Simulation summary

DFT-r2SCAN gives amorphous SiO2/largely crystalline HfO2 with an oxide layer of 75% Sn and 25% Ga (remark: a learned potential made the glass) a threshold shift of 0.114 V, an added thickness of 2.595 Å and an energy per cation from its crystalline oxide of 0.683 eV. DFT-r2SCAN gives amorphous SiO2/largely crystalline HfO2 with an oxide layer whose cations are 50% Ag and 50% Ba (remark: a learned potential made the glass) a threshold shift of -1.157 V, an added thickness of 2.486 Å and an energy per cation from its crystalline oxide of -0.775 eV. DFT-r2SCAN gives amorphous SiO2/largely crystalline HfO2 with an oxide layer of 75% V and 25% Be (remark: a learned potential made the glass) a threshold shift of 0.000 V, an added thickness of 3.011 Å and an energy per cation from its crystalline oxide of -0.020 eV. DFT-r2SCAN predicts that amorphous SiO2/largely crystalline HfO2 with an oxide layer whose cations are 75% Zr and 25% Sr (remark: a learned potential made the glass) has a threshold shift of -0.429 V, an added thickness of 2.624 Å and an energy per cation from its crystalline oxide of -0.034 eV.